When antipolar orthorhombic (Pbca) HfO2 with Li on 6.25% of the cation sites and compensating vacancies on 4.69% of the O sites (stress-free, one quasi-random Hf30Li2O61 cell) is calculated with r2SCAN+rVV10, the mean atomic charge of Li from Bader analysis is 0.91 e, the mean atomic charge of Hf from Bader analysis is 2.72 e and the mean atomic charge of O from Bader analysis is -1.37 e.